First-principles data

crystal	symmetry	case	functional	remark	result
CrRu2	C2/m	(100) surface, 4.6 Å film	GGA-PBEsol	-	electronic DOS in a window of about ±0.2 eV centered on the Fermi energy 1.237 states/eV per atom
tetragonal Gd2AgZn	P4/mmm	-	HSE	-	electronic DOS in a window of about ±0.2 eV centered on the Fermi energy 0.510 states/eV per atom; spin polarisation of the electronic states near the Fermi level 10.13 %; maximum local spin moment 7.291 μB
hexagonal Hf2CBi	P63/mmc	-	r²SCAN+SOC	-	electronic DOS in a window of about ±0.2 eV centered on the Fermi energy 0.429 states/eV per atom
rhombohedral Hf6AlN	R-3	(11-20) surface, 4.1 Å film	mBEEF	-	electronic DOS in a window of about ±0.2 eV centered on the Fermi energy 0.991 states/eV per atom
orthorhombic Sr3Al2Sn2	Immm	(100) surface, 8.9 Å film	r²SCAN	-	electronic DOS in a window of about ±0.2 eV centered on the Fermi energy 0.688 states/eV per atom
hexagonal MnFe2Co	P-6m2	(11-20) surface, 6.1 Å film	GGA-PBEsol	doubtful	electronic DOS in a window of about ±0.2 eV centered on the Fermi energy 1.176 states/eV per atom; spin polarisation of the electronic states near the Fermi level -5.65 %; maximum local spin moment 2.672 μB
Hf6Sb2As	-	(10-10)-oriented film, about 13 Å thick (on the ordered crystal's own axes), with Nb for the outermost Hf	r²SCAN	-	electronic DOS in a window of about ±0.2 eV centered on the Fermi energy 0.653 states/eV per atom
tetragonal ordered Ta0.5Nb0.5W	P4/mmm	(110) surface, 11.3 Å film	r²SCAN	-	electronic DOS in a window of about ±0.2 eV centered on the Fermi energy 0.772 states/eV per atom
tetragonal Y2Sc3	I4/mmm	(110) surface, 7.1 Å film	HSE	-	electronic DOS in a window of about ±0.2 eV centered on the Fermi energy 1.546 states/eV per atom
monoclinic CaMg3Zn	P21/m	(010) surface, 4.3 Å film	r²SCAN	doubtful	electronic DOS in a window of about ±0.2 eV centered on the Fermi energy 0.690 states/eV per atom
orthorhombic Sc3Pt2Al	Immm	-	HISS+SOC	-	electronic DOS in a window of about ±0.2 eV centered on the Fermi energy 0.425 states/eV per atom
SrNi4P2	P42/mnm	(001) surface, 5.2 Å film	vdW-DF-cx	doubtful	electronic DOS in a window of about ±0.2 eV centered on the Fermi energy 0.778 states/eV per atom
monoclinic Ir7Rh3	C2/m	(110) surface, 11.0 Å film	optB86b-vdW	-	electronic DOS in a window of about ±0.2 eV centered on the Fermi energy 1.237 states/eV per atom
CoCuSn2	P-6m2	(11-20) surface, 8.0 Å film	HSE	-	electronic DOS in a window of about ±0.2 eV centered on the Fermi energy 0.373 states/eV per atom; spin polarisation of the electronic states near the Fermi level 18.06 %; maximum local spin moment 1.931 μB
monoclinic Ca2Cu2Ga	C2/c	(100) surface, 13.7 Å film	r²SCAN+D3(BJ)	-	electronic DOS in a window of about ±0.2 eV centered on the Fermi energy 0.471 states/eV per atom
tetragonal SrPdNiSb2	P4/nmm	(100) surface, 9.0 Å film	r²SCAN	-	electronic DOS in a window of about ±0.2 eV centered on the Fermi energy 0.485 states/eV per atom